Simulation summary

Q: What does LDA give for SiSbTe3 (space group R-3)?
A: The reciprocal of the direction-averaged inverse hole effective mass is 0.264 m₀.

Q: What does HISS give for RbKPb2S3 (rubidium potassium lead sulfide) (space group Cm)?
A: The atomic volume is 33 Å^3/atom.

Task: estimate the AM05 result for CaHfSb2 (calcium hafnium antimonide) (space group R3m).
Answer: C13 49.45 GPa, C33 96.27 GPa, C44 39.07 GPa, Poisson's ratio from the Hill-averaged bulk and shear moduli 0.304, longitudinal wave speed cL in a polycrystal 3.719 km s⁻¹ and speed of sound (shear waves, polycrystal) 1.971 km s⁻¹

Q: What does HSE06 give for Ba2CdIn (space group Immm)?
A: The computed band gap Eg is 0.0 eV.

Q: What does r2SCAN give for Mo2Si3C5 (space group R3m) (+1% biaxial strain in the (0001) plane) (remark: without LO-TO splitting)?
A: The highest-frequency Γ mode without LO–TO splitting is 840 1/cm.

Task: estimate the HSE06 result for GeSb2S4 (space group R-3m) (-3% biaxial strain in the (0001) plane).
Answer: computed Eg^dir 0.755 eV

Task: estimate the LDA result for GaAl2N3 (gallium aluminum nitride) (space group Immm).
Answer: atomic volume 9 Å^3/atom

Q: What does MACE-MPA-0 (machine-learned potential) give for RbKCdO2 (space group I4mm)?
A: The minimum optical phonon frequency ω_min at the Γ point (imaginary modes negative) is 63.17 1/cm.

Q: What does AM05 give for Ca2LuWO6 (calcium lutetium tungsten oxide) (space group C2/m)?
A: The atomic volume is 13 Å^3/atom.

Task: estimate the LAK result for Ga2SbTe2Se2 (space group Cm) (remark: doubtful: it includes the strain energy of another functional's geometry).
Answer: E_mix (ref. Ga2SbSe4 and Ga2SbTe4, both I4/m) 7.068 meV atom⁻¹

Task: estimate the r2SCAN result for Cs4BaSr3Bi4 (space group I-42m) (-1.6% biaxial strain in the (001) plane).
Answer: computed Eg^dir 1.135 eV

Task: estimate the MS-B86bl result for intermetallic Hf2Nb3Pt (space group R-3m).
Answer: atomic volume 19 Å^3/atom

Q: What does r2SCAN+rVV10 give for CaPb2Br2Cl4 (space group Cm)?
A: The formation enthalpy is -1.8 eV per atom.

Q: What does PET-OMAD-S (machine-learned potential) give for Cu2AuZn3 (space group P4/mmm) (remark: doubtful: it relaxed to a cell whose proportions differ from the given one's by over 8%)?
A: The atomic volume is 13 Å^3/atom.

Q: What does r2SCAN give for ZrTiGe (space group P4/nmm)?
A: The resistivity ρ at 300 K is 36 μΩ cm.

Q: What does PET-OMat-S (machine-learned potential) give for LaTaN2O (space group Pmc21)?
A: The B0 is 157 GPa.